The reaction O-H* + SiH(NMe2)3 → O-Si(NMe2)3* + H2 (SiH(NMe2)3 = tris(dimethylamino)silane) on methylated a-SiO2 (SiOCH model) with 2.8 Si-CH3 and 1.4 OH per nm² (A = 1.45 nm², P = 10 Pa) was studied in transition-state theory on HSE06-D3(BJ)//r2SCAN+rVV10 (remark: r2SCAN+rVV10 missed its lab check on sticking probabilities; one patch of a glass that a learned potential made; the slab may have a lower form; with estimated vibrations), where its log10(r_net / s⁻¹) per site at 150 °C, competing reactions neglected equals -14.8, its log10(r_net / s⁻¹) per site at 250 °C, competing reactions neglected equals -12.6, its log10(r_net / s⁻¹) per site at 350 °C, competing reactions neglected equals -11.1 and its log10(r_net / s⁻¹) per site at 450 °C, competing reactions neglected equals -10.0.
Within transition-state theory on rev-vdW-DF2//r2SCAN+rVV10, the reaction Hf(OtBu)4 → Hf(OtBu)3* + OtBu* (Hf(OtBu)4 = tetrakis(tert-butoxo)hafnium) at a full inhibitor layer of butanal (bound by butanal → C4H7O* + ½ H2; 4.0 per nm²), less one molecule per cell, on clean W(110) surface (A = 1.48 nm², P = 10 Pa) (remark: not checked against measurements; from a constrained structure, not a true saddle; with estimated vibrations) is found to have a log10(r_net / s⁻¹) per site at 150 °C, competing reactions neglected of -33.7, a log10(r_net / s⁻¹) per site at 250 °C, competing reactions neglected of -28.7 and a log10(r_net / s⁻¹) per site at 350 °C, competing reactions neglected of -25.3.
The reaction O-[C5H13O2Si]* + Ru(EtCp)2 → O-Ru(EtCp)* + [C5H13O2Si]EtCp (Ru(EtCp)2 = bis(ethylcyclopentadienyl)ruthenium) at a full inhibitor layer of trimethoxy(propyl)silane (bound by Si(nPr)(OMe)3 + H* → SiC5H13O2* + CH4O; 2.0 per nm²), less one molecule per cell, on amorphous WO3 surface bearing 4.1 OH groups per square nanometer, a model of the native oxide on W metal (A = 1.46 nm², P = 10 Pa) was studied in transition-state theory on optB88-vdW//r2SCAN+rVV10 (remark: not checked against measurements; from a constrained structure, not a true saddle; one patch of a glass that a learned potential made; the final products' energy is unknown; with estimated vibrations), where its log10(r_net / s⁻¹) per site at 150 °C, competing reactions neglected equals -50.3, its log10(r_net / s⁻¹) per site at 250 °C, competing reactions neglected equals -39.9 and its log10(r_net / s⁻¹) per site at 350 °C, competing reactions neglected equals -33.7.
Within transition-state theory on optB88-vdW//r2SCAN+rVV10, the reaction Mo(NMe2)4 → C8H23MoN4* + H* (by C-H scission, on the surface's metal atoms; Mo(NMe2)4 = tetrakis(dimethylamido)molybdenum) at a full inhibitor layer of bis(dimethylamino)dimethylsilane (bound by SiMe2(NMe2)2 → SiC4H12N* + C2H6N*; 1.1 per nm²), less one molecule per cell, on bare TiN(100) slab (A = 1.78 nm², P = 10 Pa) (remark: not checked against measurements; with estimated vibrations) is found to have a log10(r_net / s⁻¹) per site at 150 °C, competing reactions neglected of -13.9, a log10(r_net / s⁻¹) per site at 250 °C, competing reactions neglected of -8.7 and a log10(r_net / s⁻¹) per site at 350 °C, competing reactions neglected of -5.2.
Within transition-state theory on r2SCAN+rVV10, the reaction Ru(EtCp)2 → C14H17Ru* + H* (by C-H scission; Ru(EtCp)2 = bis(ethylcyclopentadienyl)ruthenium) at a full inhibitor layer of bis(dimethylamino)dimethylsilane (bound by SiMe2(NMe2)2 → SiC6H17N2* + ½ H2; 1.9 per nm²), less one molecule per cell, on clean Ru(0001) surface (A = 1.57 nm², P = 10 Pa) (remark: not checked against measurements; an unconfirmed saddle; assumes that the H is carried off; with estimated vibrations) is found to have a log10(r_net / s⁻¹) per site at 150 °C, competing reactions neglected of 4.2, a log10(r_net / s⁻¹) per site at 250 °C, competing reactions neglected of 4.1 and a log10(r_net / s⁻¹) per site at 350 °C, competing reactions neglected of 4.1.
The reaction F* + MoOCl4 → Cl* + MoOFCl3 on a-Al2O3 surface covered with fluorine at 7.2 atoms/nm² (A = 1.11 nm², P = 10 Pa) was studied in transition-state theory on HSE06-D3(BJ)//r2SCAN+rVV10 (remark: r2SCAN+rVV10 missed its lab check on sticking probabilities; a lower path may exist; includes a rearrangement of the surface; one patch of a glass that a learned potential made; the slab has a lower form), where its log10(r_net / s⁻¹) per site at 150 °C, competing reactions neglected equals -0.1, its log10(r_net / s⁻¹) per site at 250 °C, competing reactions neglected equals 1.0, its log10(r_net / s⁻¹) per site at 350 °C, competing reactions neglected equals 0.6 and its log10(r_net / s⁻¹) per site at 450 °C, competing reactions neglected equals 0.4.
Within transition-state theory on r2SCAN+rVV10, the reaction NH2* + EtSH → SEt* + NH3 (EtSH = ethanethiol) on amorphous Si3N4 with 4.3 NH2 and 4.3 NH per 100 Å² of surface (A = 1.16 nm², P = 10 Pa) (remark: this method missed its lab check on sticking probabilities; its edge-sharing tetrahedra may be unusually reactive; one patch of a glass that a learned potential made; the slab has a lower form) is found to have a log10(r_net / s⁻¹) per site at 150 °C, competing reactions neglected of -7.3, a log10(r_net / s⁻¹) per site at 250 °C, competing reactions neglected of -6.0, a log10(r_net / s⁻¹) per site at 350 °C, competing reactions neglected of -5.1 and a log10(r_net / s⁻¹) per site at 450 °C, competing reactions neglected of -4.5.
The reaction [C5H14NSi]* + Hf(NMe2)4 → NMe2* + [C5H14NSi]Hf(NMe2)3* (Hf(NMe2)4 = tetrakis(dimethylamido)hafnium) at a full inhibitor layer of (dimethylamino)trimethylsilane (bound by SiMe3(NMe2) → SiC5H14N* + ½ H2; 2.0 per nm²) on clean Mo(110) surface (A = 1.54 nm², P = 10 Pa) was studied in transition-state theory on optB88-vdW//r2SCAN+rVV10 (remark: not checked against measurements; with estimated vibrations), where its log10(r_net / s⁻¹) per site at 150 °C, competing reactions neglected equals -26.9, its log10(r_net / s⁻¹) per site at 250 °C, competing reactions neglected equals -23.0 and its log10(r_net / s⁻¹) per site at 350 °C, competing reactions neglected equals -20.2.
The reaction MoO2Cl2 → MoO2Cl* + Cl* at a full inhibitor layer of (dimethylamino)trimethylsilane (bound by SiMe3(NMe2) → SiC3H9* + C2H6N*; 0.8 per nm²) on clean a-HfO2 surface (A = 1.19 nm², P = 10 Pa) was studied in transition-state theory on HSE06-D3(BJ)//r2SCAN+rVV10 (remark: not checked against measurements; one patch of a glass that a learned potential made; the product can fall back, so it assumes a further step that takes 1 s; with estimated vibrations), where its log10(r_net / s⁻¹) per site at 250 °C, competing reactions neglected equals -0.6, its log10(r_net / s⁻¹) per site at 400 °C, competing reactions neglected equals -1.2 and its log10(r_net / s⁻¹) per site at 550 °C, competing reactions neglected equals -3.3.
Within transition-state theory on rev-vdW-DF2//r2SCAN+rVV10, the reaction MoCl5 → MoCl4* + Cl* at a full inhibitor layer of butanethiol (bound by BuSH → C4H9S* + ½ H2; 6.1 per nm²), less one molecule per cell, on clean Cu(111) surface (A = 1.48 nm², P = 10 Pa) (remark: not checked against measurements; each molecule is taken to wait as the bound ion; from a constrained structure, not a true saddle; includes a rearrangement of the surface; the adsorbed precursor is ionized, so this holds only at about one per cell; the inhibitors move aside, over an unknown barrier; the product can fall back, so it assumes a further step that takes 1 s; the top may be a constrained point on the way into the layer; with estimated vibrations) is found to have a log10(r_net / s⁻¹) per site at 250 °C, competing reactions neglected of -1.1, a log10(r_net / s⁻¹) per site at 400 °C, competing reactions neglected of -3.8 and a log10(r_net / s⁻¹) per site at 550 °C, competing reactions neglected of -5.6.